{"formula": "transition state for cleaving the Al-N bond of the AlCl2(H2O)-NH2 cluster model of AlN with water in aqueous solution", "case": "3 further explicit waters, in pure water, hydrolysis; at this point: Al-N breaks", "xc": "ωB97M-V/SMD//B3LYP-D4", "Al-N Wiberg bond order (bond to the leaving group)": 0.11, "intrinsic atomic orbital charge on the central Al [e]": 1.22, "intrinsic atomic orbital charge on the leaving N [e]": -0.84}